First-principles data

| Compound | Case | Functional | Remark | Binding energy (positive if bound) relative to a free H atom and a free OH radical (charge 0 before and after) [eV] | Binding energy (positive if bound) relative to a free H atom and a free OH radical (Fermi level at the VBM of Si) [eV] | Binding energy (positive if bound) relative to a free H atom and a free OH radical (Fermi level at mid-gap of Si) [eV] | Binding energy (positive if bound) relative to a free H atom and a free OH radical (Fermi level at the CBM of Si) [eV] |
|---|---|---|---|---|---|---|---|
| O vacancy with added H and OH near the interface of SiO2 on Si(001) (model 3) | 0.3 angstroms inside the silicon from interface 1 | HSE06 | one site in one model; a lower structure may be missing; not checked against measurements | 6.40 | 6.40 | 6.40 | 6.40 |